Calculated properties

- Sr2LaScO5 (P2_1): DFT (r2SCAN) E_f -3.41 eV per atom
- Rh5Ge3 (Pbam): DFT (r2SCAN) density 10.72 g cm⁻³, energy relative to competing phases 25 meV atom⁻¹, cohesive energy 5.33 eV per atom, DOS at E_F 0.61 per eV per atom; vs experiment: density 10.7 g/cm³
- Al2Mo3N6 (P63/mcm): DFT (r2SCAN) calculated energy gap 0.35 eV
- Sc4B3Bi (P-6m2): PET-OMat, harmonic, on a structure that the potential relaxed and DFT didn't frequency of the softest zone-centre optic mode with a machine-learning interatomic potential (negative when imaginary) 26 1/cm, ω_max(Γ) (MLIP, no LO-TO splitting) 725 1/cm, lowest vibrational wavenumber among modes that double the unit cell (machine-learned force field, negative when imaginary) 13 1/cm, wavenumber of the largest imaginary mode from a machine-learned force field (written as negative, 0 if absent) 0 1/cm, maximum phonon frequency (machine-learning potential) 725 1/cm, average phonon frequency from a machine-learning interatomic potential 314 1/cm
- Ti2V5Al (P4/mmm): DFT (r2SCAN) density 5.14 g cm⁻³, energy relative to competing phases 10 meV atom⁻¹, cohesive energy 4.72 eV per atom, DOS at E_F 0.26 per eV per atom
- Ag3Al7O12 (P-31m): DFT (r2SCAN) cell volume per atom 10.1 Å³ per atom
- HP-Bi2O3: DFT (r2SCAN) energy relative to competing phases 35 meV atom⁻¹
- FePdAu2 (P4/mmm): DFT (r2SCAN) cell volume per atom 15.7 Å³ per atom
- C14H6N6Se (P-1): r2SCAN+D4 net magnetization 0.00 μB per atom
- Co3Ru (P-6m2): DFT (r2SCAN) E_f 0.15 eV per atom
- CaCu3Tc4O12 (Im-3): r2SCAN+U+rVV10 cell volume per atom 10.4 Å³ per atom
- MgNi2H3 (Cmce): r2SCANh net magnetization 0.00 μB per atom
- Au2TaF3 (C2/c): DFT (r2SCAN) cell volume per atom 16.0 Å³ per atom
- MnRuO3(SO4) (P-3): HSE06+D3 E_f -1.26 eV per atom
- LaFeGeO5 (C2/c): DFT (r2SCAN) cell volume per atom 12.7 Å³ per atom
- ZnFeInO4 (P2_1/c): r2SCAN+U cell volume per atom 11.9 Å³ per atom
- CuAlSnGeAs4 (I-4): HSE06 with spin-orbit coupling calculated energy gap 0.52 eV
- MgTaN2 (Ama2): DFT (r2SCAN) E_f -1.36 eV per atom
- CuCrO4 (Cmcm): r2SCAN+U net magnetization 0.00 μB per atom
- CsNaLaTaO5 (P4/nmm): r2SCANh cell volume per atom 16.2 Å³ per atom
- LaInGa2O6 (Pbca): DFT (r2SCAN) density 6.12 g cm⁻³, energy relative to competing phases 16 meV atom⁻¹, cohesive energy 5.37 eV per atom
- CoAuS2 (R-3m): DFT (r2SCAN) bulk modulus K 117 GPa
- MoCo (P4/mmm), (110)-oriented surface: DFT (r2SCAN) surface energy per unit area 3.08 J m⁻²
- V2MoO5 (C2/c): hybrid DFT (HSE06) E_f -2.40 eV per atom